DFT results

Formula & Symmetry & Case & Method & Remark & Result & measured \\
\hline
Mo1 Se1 Te1 & P-6m2 & +2.25% biaxial strain parallel to (0001), zero out-of-plane strain & r2SCAN meta-GGA & - & directionally averaged hole effective mass (harmonic mean) 0.861 m₀ & - \\
YScInN3 & I4mm & - & DFT (PBEsol) & doubtful & average high-frequency dielectric constant 10.70; direction-averaged n(0) 3.271 & - \\
In2 N4 Sc1 Y1 & Cm & (100) biaxial strain, ε = +2% & DFT-LDA & - & theoretical Eg (direct) 1.187 eV & - \\
Cu2GeTe3 & Cc & - & DFT (PBEsol) & - & theoretical bandgap energy 0.00 eV & - \\
Ba1 Ca1 O4 Ti1 & I4mm & (100) biaxial strain, ε = +0.8% & MACE-MPA-0 (machine-learned potential) & - & volume 14.5 Å^3/atom & - \\
6H-SiC & P6_3mc & (11-20) biaxial strain, ε = -1.2% & DFT (PBEsol) & - & theoretical bandgap energy 1.76 eV & unstrained SiC (6H, P63mc): band gap = 3.03 eV \\
Sb2 Te3 & C2/c & - & r2SCAN+D3(BJ) & - & average DOS within approximately ±0.2 eV of the Fermi level 0.345 states/eV per atom & - \\
rutile-type ZrO2 & P4_2/mnm & - & CHGNet 0.3.0 (machine-learned potential) & - & lowest zone-center optical phonon frequency (negative if imaginary) 112.3 cm⁻¹ & - \\